{"formula": "a-In–Ga–Zn–O with cation ratio In:Ga:Zn = 1:2:1", "case": "metal with a share of the trapped electrons at an O vacancy holding one H (charge -1; with two electrons trapped on metals)", "xc": "LAK ΔSCF on r2SCAN geometries", "remark": "not checked against measurements; a learned potential made the glass; some sites may ionize in a larger cell; most sites are probably less stable than at charge +1", "1σ spread of the Zn 2p core-level binding-energy shift over 7 sites where that atom is Zn [eV]": 0.23}